Calculated properties

Formula  Case  Method  Remark  Result
Si(110) (rest of the surface covered with H)  reaction GeH3SiH3(g) → GeH2SiH3* + H* (dissociative adsorption) at two bonded surface atoms (bare Si and bare Si), in-plane supercell area of 1.25 nm²  HSE06-D3(BJ)//r2SCAN+rVV10 with a CCSD(T) cluster correction  not checked against measurements  ΔE_ads of the pre-reaction complex (negative when bound) -0.52 eV; ΔE_rxn (separated reactants → product) -2.67 eV
α-cristobalite SiO2(101) surface with a single-silanol density of 4.9 nm⁻²  reaction Zr-O-H* + Hf(NMe2)4 → Zr-O-Hf(NMe2)3* + HNMe2 (next cycle's ligand exchange; following O-H* + ZrCl4 → O-ZrCl3* + HCl and then O-ZrCl3* + H2O → O-ZrCl2(OH)* + HCl and then O-ZrCl2(OH)* + H2O → O-ZrCl(OH)2* + HCl and then O-ZrCl(OH)2* + H2O → O-Zr(OH)3* + HCl; the grafted Zr is bonded to one O and one OH of the surface), A = 1.63 nm² per surface cell  ωB97M-V//r2SCAN+rVV10  not checked against measurements  adsorption energy of the reactant before it reacts (negative values mean binding) -2.21 eV; E(separated products) − E(separated reactants) -1.49 eV; energy change from the separated reactants to the separated products, at the energetically preferred site found -1.72 eV; E(adsorbed products) − E(separated reactants), before desorption -3.07 eV; desorption energy E_des (gaseous product) 1.58 eV